Task: estimate the HSE06 result for nickel replacing vanadium (Ni_V) (site 1 of 3) in pentavanadium octasulfide [C2/m, #12] (1 in 10) (remark: doubtful: it includes the strain energy of another functional's geometry).
Answer: substitution energy E_sub 2.22 eV

Q: What does BEEF-vdW give for carbon replacing nitrogen (C_N) (next to 3 Mg, 1 Ti and 2 Zr) in TiZrMg2N4 [P2/m, #10] (1 in 16)?
A: The substitution energy E_sub is 3.54 eV.

Task: estimate the HSE06 result for B substituting for N in Sr3MnN3 [P63/m] (1 in 12) (remark: doubtful: it includes the strain energy of another functional's geometry).
Answer: substitution energy E_sub 2.86 eV

Q: What does SOGGA give for silicon replacing germanium (Si_Ge) in Al2BaGe2 [I4/mmm, #139] (1 in 10) (remark: doubtful: it includes the strain energy of another functional's geometry)?
A: The substitution energy E_sub is 0.22 eV.